DFT results

formula, symmetry, case, functional, remark, result
Mo(CO)6/CH3CH(CH3)OH thermal ALD process for Mo on Mo(110), -, "doses: 10 Pa for 2 s then 100 Pa for 10 s, with 5 s purges", a mean-field microkinetic model on r2SCAN+rVV10//rev-vdW-DF2 (worse than guessing on published processes), "this model missed its lab check; the model has no sink for the precursor's carbon, so any that stays limits growth; saturation is unsure, as dense layers rebuild the surface; no growth of Mo, with solid C favoured; that may be false, as this functional puts deposition too far uphill", net Mo growth per cycle (100 °C) 0.0061 atoms/nm²
otherwise H-covered AlN(0001), -, "reaction Mg(C5H5)2(g) + NH2* → NH(MgC5H5)* + C5H6(g) (exchange with a surface group; the two bonds swap partners) at a surface Al atom, H on three top atoms in four, a neighbouring Al bears H, 1.00 nm² cell", transition-state theory on ωB97M-V//r2SCAN+rVV10, not checked against measurements; the surface rearranged as it relaxed, "log10 of the rate constant of crossing the barrier in s⁻¹ (from an intermediate, 1100 °C) 6.7; log10 of the rate constant of crossing the barrier in s⁻¹ (from an intermediate, 1350 °C) 7.7; log10 of the rate constant of crossing the barrier in s⁻¹ (from an intermediate, 1600 °C) 8.5"
rhombohedral Sb2Te3, No. 166, B interstitial (B(i)), r2SCAN+rVV10 with HSE06 band edges, a charge may not be stable; a lower state may be missing; a further charge may be stable; this method missed its lab check, highest stable charge 3 e
argutite (GeO2), -, "Nb-on-Ge substitution (NbGe), charge +1, atom: Ge with 6 O at 1.85 to 1.91 Å, 2.9 Å from the defect", HSE06 ΔSCF on r2SCAN geometries, such values missed their lab check, core-level Ge 2p binding-energy shift (relative to the perfect crystal) 0.40 eV
isolated Cu adatom on W(110) under 3% biaxial compressive strain, -, -, PBEsol, the same calculation in r2SCAN+rVV10 missed its lab check on metal adatoms, adsorption energy from the free atom (negative if bound) -3.810 eV
antipolar Pbca-Hf0.5Zr0.5O2 with 6.25% of the host cations replaced by yttrium and 1.56% of the oxygen sites left vacant to compensate, -, "in-plane cell vectors of the polar phase's (111) plane scaled by +3% biaxial strain, own orientation of lowest energy, one special quasi-random Hf15Zr15Y2O63 cell", PBEsol, not checked against measurements, calculated band gap (counting any defect levels) 3.77 eV
regular Al-O bond near the a-Al2O3/a-In3GaZn2O8 interface, -, "2.8 Å into the amorphous Al2O3 from interface 2, total charge 0, reaction: Al-O + H2O → Al-OH + H-O", r2SCAN + transition-state theory with a kT/h prefactor, one path at one site in one model; the bonds that change differ from those named; may include a change elsewhere in the stack; not checked against measurements, log10 of the zero-point-corrected forward rate per second (at 125 °C) 7.8; log10 of the zero-point-corrected forward rate per second (at 400 °C) 10.1
Ti5Si3, No. 193, "Ag-on-Ti substitution (AgTi), most stable of the symmetry-inequivalent sites, chemical-potential limits from the pure elements or the onset of spontaneous vacancies, other compounds neglected", optB86b-vdW on r2SCAN geometries, not checked against measurements, "solution energy (Ti-rich, Ag from bulk Ag) 1.79 eV; solution energy (Si-rich, Ag from bulk Ag) 0.55 eV"
MgO, Fm-3m, "N on O's site, charge 0, spin 1/2, about D3d symmetry, nucleus: N with 6 Mg at 2.13 to 2.14 Å, part of the defect and with the most spin", HSE06, -, principal ¹⁴N hyperfine value (smallest in size) -24.5 MHz; principal ¹⁴N hyperfine value (middle in size) -24.5 MHz; principal ¹⁴N hyperfine value (largest in size) 82.5 MHz; core-polarization part of the isotropic ¹⁴N hyperfine coupling -35.2 MHz
"amorphous multicomponent oxide with In, Ga and Zn cations in a mole ratio of 4:2:3", -, "O atom (neighbours Ga at 1.92 Å (which has 3 O), Ga at 1.92 Å (4 O), Zn at 1.99 Å (4 O), In at 2.36 Å (6 O); 2.85 Å from the defect) at an O vacancy holding one H (charge -1; as H on metal; the missing O was bonded to 1 In, 1 Ga and 2 Zn; nearest metals Ga at 1.7 Å, Zn at 2.1 Å, In at 2.5 Å, Zn at 2.9 Å and Zn at 3.5 Å)", r2SCAN, "not checked against measurements; a learned potential made the glass; it may ionize in a larger cell; metals trap two of the electrons, and in HSE06 such forms are almost never as stable as charge +1; without the cell's charged background, about 0.2 eV higher per unit of positive charge; with the core hole its sign may differ", initial-state O 1s binding-energy shift (relative to its element's mean in the defect-free film) 0.53 eV; initial-state O 1s binding-energy shift (relative to the same atom without the defect) 0.52 eV
α-quartz SiO2, No. 154, "Ag interstitial (Ag(i)), charge 0, spin 1/2, about C2 symmetry, nucleus: O with 2 Si at 1.61 Å, 3.38 Å from the atom with the most spin, mean of 2 alike", PBEsol on HSE06 geometries, this charge is never the stable one, isotropic ¹⁷O hyperfine coupling a -10.7 MHz; axial ¹⁷O hyperfine coupling b (A∥ = a + 2b) -0.85 MHz; quadrupole coupling eQVzz/h of ¹⁷O -5.16 MHz; net spin on the atom (in its Voronoi cell) 0.014 electrons
polar orthorhombic (Pca21) ZrO2 with Ti on 3.12% of the cation sites, -, "stress-free, one quasi-random Zr31TiO64 cell", PBEsol, not checked against measurements, Hill bulk modulus 197 GPa; Hill shear modulus 101 GPa
intermediate in the aqueous cleavage of the Ga-P bond of Ga(OH)2(H2O)-PH2 (a cluster model of GaP) by water, -, "1 further explicit water, in pure water, hydrolysis; at this point: with the bond whole and no new group other than water on the metal", B3LYP-D4/C-PCM, -, Ga-P distance (bond to the leaving group) 2.451 Å
the gas-phase dissociative electron attachment e⁻ + MoO2Cl(NH2) → MoO2(NH2)⁻ + Cl, -, -, CCSD(T)//ωB97X-D3(BJ), not checked against measurements; some of this molecule's thresholds have a large triples correction, thermochemical threshold energy at 0 K 2.58 eV
gas-phase ion-pair formation e⁻ + HfCl(OEt) → Hf(OEt)⁺ + Cl⁻ + e⁻, -, -, ωB97M-V//ωB97X-D3(BJ), not checked against measurements; the spin-orbit correction may lower a closed shell slightly too much, thermochemical threshold energy at 0 K 7.68 eV
bond scission of adsorbed BHCl that gives BCl* and H* on nickel (111), -, -, optB88-vdW//rev-vdW-DF2, not checked against measurements, reaction energy (each species adsorbed separately) -0.40 eV
α-Al2O3, -, "H–N complex (H(i)–N(O)), charge 0, atom: N with 1 H at 1.02 Å and 4 Al at 1.88 to 2.03 Å, part of the defect", PBEsol ΔSCF on r2SCAN geometries, such values missed their lab check, core-level N 1s binding-energy shift (relative to N on O's site at charge -1) 2.55 eV
gas-phase reaction LaEt3 + NH3 → LaEt2(NH2) + C2H6, -, -, transition-state theory on PBE0-D3(BJ), not checked against measurements; the reactants first form a complex; the barrier from the reactants' complex may be much higher, log10 of the rate per molecule in s⁻¹ under 100 Pa of the co-reactant (200 °C) 6.4; log10 of the rate per molecule in s⁻¹ under 100 Pa of the co-reactant (300 °C) 5.9; log10 of the rate per molecule in s⁻¹ under 100 Pa of the co-reactant (400 °C) 5.5
zincblende GaAs, No. 216, "vacancy–N complex (VAs–NAs), lowest-energy configuration for each charge state", HSE06, -, "slope of the formation energy with tensile biaxial strain in the (001) plane (charge +3, Fermi level at the valence band top, minimum over orientations) -25 meV/%; slope of the formation energy with tensile biaxial strain in the (001) plane (charge +3, Fermi level at the valence band top, maximum over orientations) 47 meV/%; slope of the formation energy with tensile strain under uniaxial stress along [110] (charge +3, Fermi level at the valence band top, minimum over orientations) -39 meV/%; slope of the formation energy with tensile strain under uniaxial stress along [110] (charge +3, Fermi level at the valence band top, maximum over orientations) 27 meV/%"
nitrogen loss from adsorbed HfHN (HfHN* → HfH* + N*) on the Hf/N-terminated HfN(100) slab, -, -, harmonic transition-state theory on rev-vdW-DF2, this method missed its lab check on barriers; the program warned about an electronic state; the saddle has no imaginary mode on a rigid slab, "log10 of the forward rate constant in s⁻¹ (200 °C) -17.7; log10 of the forward rate constant in s⁻¹ (300 °C) -12.3; log10 of the forward rate constant in s⁻¹ (400 °C) -8.6; log10 of the backward rate constant in s⁻¹ (300 °C, per site at unit coverages) 13.0"
interstitial F at the (101) twin boundary in MnP-type NiSi, -, 0.99 solute atoms per nm², PBEsol + Landauer transport, the same calculation in r2SCAN missed its lab check on pure metals' clean boundaries; a lower structure may exist; may not be converged, specific resistance added to the clean boundary's 0.23 fΩ m²; specific resistance 1.84 fΩ m²; mean electron reflection probability 53.8 %; Landauer conductance per area 0.2923 ×10¹⁵ S/m²
reaction Ru(cymene)(chd)* + O* → Ru(cyclo[CH2CHCHCHCHCH])(cymene)* + OH* on Ru(10-11), -, "chd: 1,3-cyclohexadiene, cymene: p-cymene", optB88-vdW//rev-vdW-DF2, this method puts whole depositions too far uphill, reaction energy (each species adsorbed separately) -2.62 eV
hydrogenated amorphous SiCN with 21 atomic percent hydrogen (simulated as Si46N32C26H28), -, "one NO molecule, at rest in the lowest-energy site of one cell, centered 2.27 Å from the nearest atom of the pristine glass, shortest contact N–H 2.18 Å", r2SCAN+rVV10, "the glass is a bond-switching model; the search can miss sites where the gas takes an electron or reacts; for the intact gas, which may also react with the glass; the gas is partly an ion, which semilocal DFT favours; another electronic state may be lower", Bader charge of the molecule -0.43 e; share of the free molecule's spin that stays on it 1.39; bond length in the molecule 1.210 Å; largest displacement of an atom of the glass 0.22 Å; strain energy of the glass 0.15 eV
MoF6 on clean Ta-terminated θ-TaN(0001), -, "non-dissociative adsorption, θ = 1.12 nm⁻²", r2SCAN+rVV10, "this method missed its lab check; partly dissociated, with a bond stretched by over 18%; the surface is metastable, as it has a lower form; at best metastable, as a reacted form is lower in r2SCAN+rVV10", adsorption energy (negative if bound) -4.23 eV
gas-phase reaction SiH2F2 → SiH2F + F, -, -, a collision-limit estimate on CCSD(T)//PBE0-D3(BJ), not checked against measurements, log10 of an upper bound on the high-pressure rate constant in s⁻¹ (200 °C) -55.7; log10 of an upper bound on the high-pressure rate constant in s⁻¹ (300 °C) -42.9; log10 of an upper bound on the high-pressure rate constant in s⁻¹ (400 °C) -33.9
gas-phase ion-pair formation e⁻ + SiBr(NMe2)3 → SiBr(NMe2)2⁺ + NMe2⁻ + e⁻, -, -, B2GP-PLYP-D3(BJ)//ωB97X-D3(BJ), not checked against measurements, thermochemical threshold energy at 0 K 9.39 eV
"thermal ALD of Ir on Ir(111) using sequential pulses of Ir(acac)3, O3 and H2", -, "doses: 10 Pa for 2 s then 100 Pa for 10 s then 100 Pa for 10 s, with 5 s purges, acac: acetylacetonate", a mean-field microkinetic model on rev-vdW-DF2 (worse than guessing on published processes), "this model missed its lab check; the model has no sink for the precursor's carbon, so any that stays limits growth; etching; that may be false, as this functional puts deposition too far uphill; etching may be this functional's error", net Ir growth per cycle (400 °C) -1.4 atoms/nm²
Ni2ZrSi2, No. 139, -, r2SCAN + Boltzmann transport, this method missed its lab check, "electron mean free path at 295 K, as ρλ over the phonon-limited resistivity (along a) 7.38 nm; electron mean free path at 295 K, as ρλ over the phonon-limited resistivity (along c) 8.40 nm; current-weighted electron mean free path at 295 K (along a) 8.40 nm; current-weighted electron mean free path at 295 K (along c) 9.27 nm"
PtCaSi, No. 14, "r²SCAN geometry, b < a < c setting", r2SCAN with spin–orbit coupling + Boltzmann transport with a constant relaxation time, the same calculation in r2SCAN missed its lab check on Hall coefficients for a constant mean free path; a component's sign depends on the scattering that is assumed, ordinary weak-field Hall coefficient at 295 K (negative if electron-like) (averaged over directions) 7.19 ×10⁻¹⁰ m³/C
the coincidence interface of Si-terminated NiSi2(111) with Ta-terminated WC-type TaN(0001), -, "matched at 7:12 surface cells, rotated by 10.9°, TaN strained by -1% and -1%", r2SCAN, this method missed its lab check; an idealized interface, work of adhesion 3.55 J/m²; work of separation (each face keeping its interfacial atoms) 3.55 J/m²
free-standing (100) film of 4 cation layers cut from body-centred tetragonal (P42/mnm) GaN, -, "indices in the a, b, c = 5.5, 5.5, 3.2 Å setting, adsorbate-free", r2SCAN on r2SCAN+rVV10 geometries, not checked against measurements, surface energy (mean of both faces) 1.29 J/m²; energy relative to the bulk wurtzite (P63mc) phase 463.9 meV per cation; energy of the crystal that it was cut from relative to the bulk wurtzite (P63mc) phase 112.8 meV per cation; magnitude of the difference between its faces' vacuum levels 0.00 eV
clean Si(100)-p(2×2) buckled-dimer surface after addition of 6.8 Cl atoms per nm², -, "recoil ejection of SiCl from the surface, one run with SiCl recoiling as a unit at an initial 9.526 eV along the outward normal, bound to the surface by 3 Si–Si bonds, its Si starting 1.94 Å below the uppermost atom, 1.18 nm² supercell at 0 K", r2SCAN molecular dynamics, -, greatest force pulling the SiCl back 4.79 eV/Å; rise of the SiCl at the greatest force 1.17 Å; angle of its flight from the normal (as the SiCl comes clear) 31 degrees; kinetic energy of its lateral motion (as the SiCl comes clear) 0.18 eV; kinetic energy of its rotation and vibration (as the SiCl comes clear) 0.52 eV; kinetic energy of the slab (as the SiCl comes clear) 1.09 eV